Q: What does DD-PBE0 on HSE06 geometries give for Os at the Hf position (Os_Hf) in monoclinic hafnium oxide (charge 0, spin 1, about C1 symmetry, nucleus: O with 1 Os at 2.01 Å and 2 Hf at 2.11 to 2.16 Å, 2.01 Å from the atom with the most spin)?
A: The ¹⁷O A_iso is -1.79 MHz, the anisotropic ¹⁷O hyperfine coupling constant b (A∥ = a + 2b) is -6.32 MHz, the eQV_zz/h at the ¹⁷O nucleus is -4.60 MHz and the net unpaired spin inside the atomic Voronoi polyhedron is 0.089 electrons.

Task: estimate the PBEsol on HSE06 geometries result for Mg at the Al position adjacent to interstitial Cu (Mg_Al–Cu_i) in sapphire (alumina) (charge -1, spin 1/2, about C3 symmetry, nucleus: O with 3 Al at 1.79 to 1.88 Å and 1 Cu at 2.14 Å, 2.38 Å from the atom with the most spin, mean of 3 alike) (remark: this charge is never the stable one).
Answer: ¹⁷O A_iso -156 MHz, anisotropic ¹⁷O hyperfine coupling constant b (A∥ = a + 2b) -12.9 MHz and net unpaired spin inside the atomic Voronoi polyhedron 0.095 electrons